adsorbate-free α-Al2O3(1-102), ordered monolayer of the amine C10H6F17N (R-NH2 → RNH2*, R = 1H,1H,2H,2H-perfluorodecyl), 3.08 × 10¹⁴ molecules/cm², 3 per cell
functional: r2SCAN+rVV10 on rev-vdW-DF2 geometries
remark: not checked against measurements
SAM formation energy per molecule vs the unfunctionalized surface and gas-phase precursor (negative if exothermic): -2.71 eV

reaction Ir(EtCp)(chd)* → Ir(chd)* + (EtCp)* on Ir(211) precovered with 7.7 O per nm², 1.82 nm² cell, chd: 1,3-cyclohexadiene
functional: r2SCAN+rVV10//rev-vdW-DF2
remark: the same calculation in rev-vdW-DF2 missed its lab check on clean surfaces' barriers; the barrier may be too high, as the path starts above the reactants' lowest state
energy of the activated complex relative to the reactant in the gas phase: -2.53 eV
ΔE_TS relative to the clean surface (gas-phase reference for both): 3.05 eV

free-standing (101) slab of monoclinic (P21/c) HfO2 with 8 cation layers, H2O coverage of 3 per 41 Å² on each side
functional: one-shot HSE06 on r2SCAN+rVV10 orbitals and geometries
remark: not checked against measurements
relative energy ΔE taking the bulk m-phase (P21/c) and isolated H2O at 0 K as zero: 13.8 meV per cation

amorphous Si3N4 with surface NH2 (4.3 nm⁻²) and NH (4.3 nm⁻²), band of the symmetric N-H stretch of hydrogen-bonded NH2 bonded to Si (one mode per cell) at the reacting site after the step N-H* + Hf(NMe2)4 → N-Hf(NMe2)3* + HNMe2, supercell cross-section 1.2 nm²
functional: DFT (PBEsol)
remark: not checked against measurements; one small patch, and a learned potential made the glass; the product may have lower forms
out-of-plane IR intensity per cell: 0.9 km/mol

gas-phase ligand exchange Ir(EtCp)(CO)2 + AlCl3 → IrCl(CO)2 + Al(EtCp)Cl2
functional: transition-state theory with Eckart tunneling on PW6B95-D3(BJ)//ωB97X-D3(BJ)
remark: not checked against measurements; in ωB97M-V at 300 °C it's limited by the products' separation, so only an upper bound; the pair may be trapped as a complex
log₁₀ of the rate coefficient in cm³ molecule⁻¹ s⁻¹ at 100 °C in the high-pressure limit: -27.8
log₁₀ of the rate coefficient in cm³ molecule⁻¹ s⁻¹ at 200 °C in the high-pressure limit: -23.7
log₁₀ of the rate coefficient in cm³ molecule⁻¹ s⁻¹ at 300 °C in the high-pressure limit: -21.1
log₁₀ of the rate coefficient in cm³ molecule⁻¹ s⁻¹ at 400 °C in the high-pressure limit: -19.3

a-In–Ga–Zn–O with cation ratio In:Ga:Zn = 2:1:3, In atom (bonded to 6 O at 2.09 to 2.24 Å), sample 4, generated by quenching, no defect introduced
functional: r2SCAN with semicore states
remark: such values missed their lab check, which had only other elements; a learned potential made the glass
¹¹⁵In NMR quadrupolar coupling parameter C_Q: -164 MHz

amorphous Ga-Zn oxide (Ga:Zn = 5:1), Ga atom (with a share of the trapped electrons; neighbours O at 1.97, 1.97, 2.04 and 2.08 Å; nearest metal Ga at 2.44 Å; 2.24 Å from the defect) at interstitial H (charge -1; as a hydroxyl; nearest metals Ga at 2.2 Å, Zn at 2.5 Å, Ga at 2.5 Å, Ga at 2.7 Å and Ga at 3.1 Å)
functional: r2SCAN meta-GGA
remark: a learned potential made the glass; metals trap two of the electrons; includes a lasting rearrangement of the glass
increase in s-electron count within the atomic sphere relative to the same atom without the defect: 0.06

YAl3N4 (space group Cm), rhenium atom occupying an yttrium lattice site (Re_Y), chemically ordered alloy
functional: r2SCAN meta-GGA
remark: this charge state isn't settled
Re–N nearest-neighbour bond length for charge 0: 1.98 angstrom
off-centre displacement of the Re atom at charge 0: 0.20 angstrom
Re–N nearest-neighbour bond length for charge -2: 1.83 angstrom
off-centre displacement of the Re atom at charge -2: 0.64 angstrom

pristine Cu(100), ordered monolayer of the amine C6H7N (R-NH2 → RNH2*, R = phenyl), 4.51 × 10¹⁴ molecules/cm², 2 per cell
functional: optB88-vdW on rev-vdW-DF2 geometries
remark: not checked against measurements; not every molecule is bonded to the surface
SAM formation energy per molecule vs the unfunctionalized surface and gas-phase precursor (negative if exothermic): -1.08 eV

aluminium (space group Fm-3m), silicon as a solute on the (111) face, surface: vicinal (332) (unreconstructed), step: B (close-packed, triangular microfacet), terrace width: 13.1 Å, line density: 1 Si/8.5 Å of step, site: substitutional Si_Al (top layer, step foot)
functional: DFT (PBEsol)
Δz above the unrelaxed step-edge atoms: -2.33 angstrom
in-plane offset Δx from the unrelaxed step edge in the step-down direction: 0.89 angstrom
closest Si-Al contact: 2.76 angstrom

a-In–Ga–Zn–O with cation ratio In:Ga:Zn = 3:2:1, Ga atom (bonded to 4 O; to 5 O without the defect; 3.04 Å from the defect) at interstitial H (charge +1; as a hydroxyl; nearest metals Ga at 2.3 Å, Zn at 2.5 Å, Ga at 2.7 Å, In at 2.7 Å and Ga at 3.0 Å)
functional: r2SCAN meta-GGA
remark: not checked against measurements; a learned potential made the glass; without the cell's charged background, about 0.2 eV higher per unit of positive charge; with the core hole its sign may differ
initial-state Ga 1s binding energy relative to the average for gallium in the defect-free film: 0.11 eV
initial-state chemical shift of the Ga 1s XPS binding energy from the same atom's defect-free value: 0.04 eV

a-In–Ga–Zn–O with cation ratio In:Ga:Zn = 3:1:2, In atom (neighbours O at 2.12, 2.12, 2.15 and 2.29 Å; H at 2.05 Å; nearest metal Zn at 3.21 Å; 2.05 Å from the defect) at an O vacancy with one H 2.2 Å away (charge 0; as H on metal; the missing O was bonded to 2 In and 1 Ga; the metals nearest to the vacant site are Ga at 1.7 Å, In at 2.0 Å, In at 2.4 Å, Ga at 3.4 Å and Zn at 3.5 Å)
functional: LAK on r2SCAN geometries
remark: not checked against measurements; a learned potential made the glass; the isotropic part lacks core polarization; this form is never the stable one in HSE06
isotropic hyperfine constant A_iso of ¹¹⁵In: 175 MHz
¹¹⁵In A-tensor principal value (smallest by absolute value): 149 MHz
intermediate-magnitude principal value of the ¹¹⁵In hyperfine tensor: 155 MHz
¹¹⁵In hyperfine coupling tensor principal component (largest in magnitude): 221 MHz